[HSE] ScPdCuGe2 (I-4m2): enthalpy of formation = -0.62 eV atom⁻¹
[PBEsol+SOC] MgMnPt2 (Pmmm), at 3 GPa: mean density of states in a window of roughly ±0.4 eV centred on EF = 0.389 states/eV per atom, maximum site-projected spin moment = 3.783 μB, magnitude of the largest atomic orbital magnetic moment = 0.030 μB
[TM] orthorhombic TaRuPtPd (Pmmm): mean density of states in a window of roughly ±0.2 eV centred on EF = 0.648 states/eV per atom, average electron speed at the Fermi level = 3.450 10⁵ m/s
[PET-OMat-S (machine-learned potential)] cubic CdNbCu4 (F-43m): polycrystalline longitudinal sound velocity = 4.594 km s⁻¹, vt (polycrystal) = 2.284 km s⁻¹, θD from elastic constants = 315.6 K
[PBEsol+SOC] hexagonal HfTaCS (P-6m2): mean density of states in a window of roughly ±0.2 eV centred on EF = 0.332 states/eV per atom
[r²SCAN] trigonal GaAl2BP4 (P3m1): enthalpy of formation = -0.41 eV atom⁻¹
[HSE] monoclinic Ba3Te (C2/m): calculated band gap Eg = 0.00 eV
[MACE-MPA-0 (machine-learned potential)] YbNi2Si2 (I4/mmm): mean atomic volume = 15.2 A^3/atom